Within rev-vdW-DF2, MoTiSeTe3 (P3m1) (-1.5% uniaxial strain along [11-20]) is found to have a density of states within about 0.2 eV of the Fermi level of 0.344 states/eV per atom, an energy relative to the unstrained cell of 0.820 meV/atom and a uniaxial stress, positive in tension of -0.579 GPa.
CuSe (P4/nmm) (+1.6% uniaxial strain along [110], other dimensions held) was studied in r2SCAN+rVV10, where its density of states within about 0.2 eV of the Fermi level equals 0.698 states/eV per atom, its mean Fermi velocity equals 4.509 10⁵ m/s, its energy relative to the unstrained cell equals 0.994 meV/atom and its uniaxial stress, positive in tension equals 1.224 GPa.